When the point defect Pt_{Al} in sapphire (Al2O3) (N↑ − N↓ equivalent to 1 μB at q = 0 and 2 μB at q = -1) is calculated with DD-r2SCAN, the transition level above valence band (0/-1) is 5.54 eV and the transition level below conduction band (0/-1) is 4.61 eV.
We ran transition-state theory on RPBE with r2SCAN+rVV10's prefactor on a single Ge adatom on Ag(100) (remark: the same calculation in r2SCAN+rVV10 missed its lab check on barriers; the prefactor is assumed, and may be tenfold off) and found that its rate per path of exchange with a surface atom (25 °C) is 350000 s⁻¹, its rate per path of exchange with a surface atom (100 °C) is 8.8e+06 s⁻¹, its rate per path of exchange with a surface atom (250 °C) is 3.4e+08 s⁻¹ and its rate per path of exchange with a surface atom (400 °C) is 2.6e+09 s⁻¹.
When the band of the torsion of OH bonded to Si (one mode per cell) at the reacting site after the step Hf-O-H* + TiCl4 → Hf-O-TiCl3* + HCl (earlier: HfCl4 binds at O-H and loses Cl as HCl, then H2O replaces the grafted group's Cl with OH, releasing HCl (three times)) on Q³ α-cristobalite SiO2(101) surface (4.9 SiOH nm⁻²) (cell area 1.6 nm²) is calculated with rev-vdW-DF2 (remark: not checked against measurements; the product may have lower forms; less sure, as it couples to atoms that were held), the infrared intensity (per cell, field normal to the surface) is 0.2 km/mol.
We ran r2SCAN+rVV10//rev-vdW-DF2 on Cu(acac)2 adsorbed on Al-terminated θ-CuAl2(001) precovered with 5.5 C2H5 per nm² (1.83 nm² cell, acac: acetylacetonate) (remark: the same calculation in rev-vdW-DF2 missed its lab check on clean surfaces; the surface itself rearranges; the layer rearranges into a higher form than its reference, and a lower one may exist; an adsorbed state may be short-lived; it may split as it lands; the clean surface was searched harder than the layer) and found that its change in adsorption energy from the clean surface (positive if weaker) is 3.52 eV.
We ran GGA-PBEsol on the band of the umbrella of SiH3 bonded to Si (one mode per cell) at the reacting site after the step SiH3CH3(g) → SiH3* + CH3* (at two bonded surface atoms (bare Si and bare Si)) on Si(110) slab with H atoms on the remaining surface sites (cell area 1.3 nm²) (remark: not checked against measurements; the product may have lower forms; rough, from few k-points) and found that its infrared intensity (per cell, summed over both in-plane directions) is 180 km/mol.
When the point defect Pt_{i} in 2H-MoSe2 (P6_3/mmc) is calculated with HSE06 (remark: a lower state may be missing; a further charge may be stable; this method missed its lab check), the only stable charge is 0.00 e.
When an O atom (bonded to 2 Ga and 1 Zn at 1.83 to 1.99 Å) in amorphous gallium zinc oxide with an atomic Ga:Zn ratio of 1:1 (defect-free, melt-quenched sample 5) is calculated with LAK on r2SCAN geometries (remark: such values missed their lab check; a learned potential made the glass), the quadrupole coupling C_Q of ¹⁷O is 4.29 MHz.
When the band of the bend of OH bonded to two Hf (the 4th highest in wavenumber of 4 such; one mode per cell) at the reacting site after the step O-H* + RuCp2 → O-Ru(C5H5)* + CpH on hydroxylated m-HfO2(-111) surface (OH coverage: 2.3 nm⁻² terminal, 2.3 nm⁻² bridging) (cell area 1.3 nm²) is calculated with rev-vdW-DF2 (remark: not checked against measurements; the product may have lower forms), the infrared intensity (per cell, field normal to the surface) is 36 km/mol.
When Br trapped at a vacancy of Al in PtAl2 (Fm-3m) (Br next to 4 Pt and 6 Al, including the vacancy's formation, Br taken from HBr with release of H2, removed Al referred to the pure element) is calculated with PBEsol on rescaled r2SCAN geometries (remark: not checked against measurements), the solution energy (without zero-point energy) is 2.69 eV and the solution energy (with zero-point energy from r2SCAN) is 2.68 eV.
When an O atom (bonded to 2 Ga and 1 Zn; 3.45 Å from the defect) at interstitial H (charge +1; as a hydroxyl; nearest metals Ga at 2.4 Å, Ga at 2.4 Å, Ga at 2.5 Å, Ga at 2.9 Å and Zn at 3.1 Å) in amorphous gallium zinc oxide with an atomic Ga:Zn ratio of 5:1 is calculated with r²SCAN (remark: such values missed their lab check; a learned potential made the glass), the quadrupole coupling C_Q of ¹⁷O is 5.28 MHz and the field-gradient asymmetry η is 0.45.
We ran transition-state theory on r2SCAN+rVV10 on the reaction OH* + MeOH → OMe* + H2O (surface group's replacement) on hydroxylated anatase TiO2(001) with 4.7 terminal OH/nm² (1.28 nm² surface cell) (remark: not checked against measurements; the products lie above the transition state) and found that its log10 of the rate of crossing the barrier in s⁻¹ (from the gas at 1 Torr, per free site, 400 °C) is 4.6, its log10 of the rate constant of crossing the barrier in s⁻¹ (from the adsorbed state, 100 °C) is 8.3, its log10 of the rate constant of crossing the barrier in s⁻¹ (from the adsorbed state, 200 °C) is 9.3, its log10 of the rate constant of crossing the barrier in s⁻¹ (from the adsorbed state, 300 °C) is 9.9 and its log10 of the rate constant of crossing the barrier in s⁻¹ (from the adsorbed state, 400 °C) is 10.4.
When the aqueous cleavage of the Si-O bond of Si(C(CH3)3)(OH)2-OSiH3 (a cluster model of a low-k film or a silane's monolayer) by water (3 additional explicit water molecules, pure water, associative mechanism) is calculated with ωB97M-V/SMD//B3LYP-D4 (remark: this method missed its lab check), the Gibbs energy of the reactant complex relative to the separated reactants (25 °C) is 10.5 kJ/mol, the Gibbs energy of the intermediate relative to the separated reactants (adduct, 25 °C) is 119.3 kJ/mol and the Gibbs energy of the product complex relative to the separated reactants (25 °C) is 26.7 kJ/mol.
We ran r2SCAN ΔSCF on HSE06 geometries on an O atom (bonded to 4 Zr at 2.15 to 2.68 Å; 5.1 Å from the defect's centre; 5.1 Å into the amorphous ZrO2 from the other interface) at an O vacancy (charge 0; 5.6 Å into the amorphous ZrO2 from the interface) in a stack of a-ZrO2-coated a-Al2O3 (remark: atoms' shifts narrowly missed their lab check; one small model of the interface) and found that its core-level O 1s binding-energy shift (relative to the mean line inside the amorphous ZrO2 without the defect) is -0.17 eV.
When an Al atom (bonded to 4 O at 1.77 to 1.87 Å and 1 P at 2.64 Å; bonded to the added P; 1.5 Å into the amorphous Al2O3 from the interface) at a Si dangling bond (backed by two Si and one O) with P in place of the Si (charge -2; 0.5 Å into the Si from the interface) in a stack of Si(001) with an overlayer of Al2O3 is calculated with PBEsol ΔSCF on HSE06 geometries (remark: atoms' shifts narrowly missed their lab check; one small model of the interface; includes a wider rearrangement of the stack; the defect has rebonded away from its first site; the frozen core made Al's shifts 12% off in test molecules), the core-level Al 2p binding-energy shift (relative to the same atom without the defect) is -1.11 eV, the initial-state part of the Al 2p shift (relative to the same atom without the defect) is -0.55 eV and the final-state (screening) part of the Al 2p shift (relative to the same atom without the defect) is -0.56 eV.
We ran HISS on a Si dangling bond backed by C_2O in the interface region of SiO2 on the 3C-SiC(001) substrate (0.8 Å into the 3C-SiC from interface 1, total charge 0, reaction: Si• + H2 → Si-H + H) (remark: one path at one site in one model; may include a change elsewhere in the stack; the products have a lower arrangement; the same calculation in HSE06 missed its lab check) and found that its reverse barrier is 0.11 eV.
We ran G0W0@ωB97X-D3(BJ)//ωB97X-D3(BJ) on gaseous ZnPh2 (name: diphenylzinc) and found that its binding energy of occupied level 1 (counted from the highest, with levels of like energy grouped) is 9.0 eV.
When an Al atom (bonded to 3 N, and to Ru of the surface) of intact adsorbed Al(NMe2)3 on Ru(0001) with 1 ML of H in fcc sites (adsorbed at an areal density of 0.99/nm²) is calculated with PBEsol ΔSCF on r2SCAN+rVV10 geometries (remark: its lab check passed, but had no case like this; its calibration, in a metal, may not carry over; a bond of the surface opens), the core-level Al 2p3/2 binding energy (from the Fermi level, calibrated to one measured line) is 72.73 eV.
When the surface reaction SiI2N(C(CH3)(NCH(CH3)2))(CH(CH3)2)(ads) → iPr-amd(ads) + SiI2(ads) on the Co/Si termination of CoSi2(110) (iPr-amd: N,N'-diisopropylacetamidinate) is calculated with harmonic transition-state theory on rev-vdW-DF2 (remark: this method missed its lab check on barriers; an adsorbate has partly split; further bonds break past the saddle), the log10 of the backward rate constant in s⁻¹ (300 °C, per site at unit coverages) is 2.0.
We ran PBEsol on HSE06 geometries on the point defect Mn_{Si} in 3C-SiC (3C polytype, charge +1, spin 1, about Td symmetry, nucleus: Si with 4 C at 1.88 to 1.89 Å, 5.35 Å from the atom with the most spin, mean of 12 alike) (remark: may be spin-contaminated; the isotropic part lacks core polarization) and found that its isotropic ²⁹Si hyperfine coupling a is -0.35 MHz and its axial ²⁹Si hyperfine coupling b (A∥ = a + 2b) is -0.13 MHz.
We ran r²SCAN on an O atom (neighbours Ga at 1.89 Å (which has 4 O), Ga at 1.95 Å (5 O), In at 2.11 Å (6 O)) in amorphous In-Ga oxide (In:Ga = 2:1) (defect-free, quenched sample 8) (remark: not checked against measurements; a learned potential made the glass) and found that its initial-state O 1s binding-energy shift (relative to its element's mean in the defect-free film) is 0.27 eV.
When the point defect Er_{Ga} in GaSb-I (charge state 0, off-center Er resembling a vacancy-interstitial pair, defect density 1e20 cm⁻³, RTA at 300 K) is calculated with r2SCAN + T-matrix and Boltzmann transport (remark: this method missed its lab check), the phonon frequency (below which 50% of the heat is carried) is 0.76 THz and the phonon mean free path (below which 50% of the heat is carried) is 390 nm.
When an O atom (bonded to 3 In and 1 Ga; 3.33 Å from the defect) at an O vacancy holding two H (charge +2; as one H on metal and a hydroxyl; the missing O was bonded to 3 Ga; nearest metals Ga at 1.9 Å, Ga at 2.0 Å, Ga at 2.4 Å, In at 3.3 Å and Ga at 3.3 Å) in amorphous indium gallium oxide with an atomic In:Ga ratio of 1:1 is calculated with r²SCAN (remark: such values missed their lab check; a learned potential made the glass), the quadrupole coupling C_Q of ¹⁷O is -2.47 MHz and the field-gradient asymmetry η is 0.39.
When C diffusion along the Σ19 (331)[1-10] symmetric tilt grain boundary in fcc Cu is calculated with RPBE (remark: the same calculation in r2SCAN missed its lab check), the segregation energy from its most stable site in bulk Cu (negative if bound) is -0.63 eV.
When the etch step SF6(g) → 2 F (each on 1 Ni) + SF4 (on 1 Ni), where the SF4 is held only through its F, with no bond from its S to the surface (SF6 breaking its S-F bond) on clean NiO(100) surface (1.38 nm² surface cell) is calculated with transition-state theory on r2SCAN+rVV10 (remark: not checked against measurements; a barrierless path may exist; a spin crossing wasn't calculated; a structure isn't fully relaxed; no Hubbard U), the log10 of the rate of crossing the barrier in s⁻¹ (from the gas at 1 Torr, per free site, 25 °C) is 1.1, the log10 of the rate of crossing the barrier in s⁻¹ (from the gas at 1 Torr, per free site, 250 °C) is 2.4, the log10 of the rate of crossing the barrier in s⁻¹ (from the gas at 1 Torr, per free site, 600 °C) is 3.3, the log10 of the rate constant of crossing the barrier in s⁻¹ (from the adsorbed state, 25 °C) is 6.1, the log10 of the rate constant of crossing the barrier in s⁻¹ (from the adsorbed state, 250 °C) is 9.5 and the log10 of the rate constant of crossing the barrier in s⁻¹ (from the adsorbed state, 600 °C) is 11.4.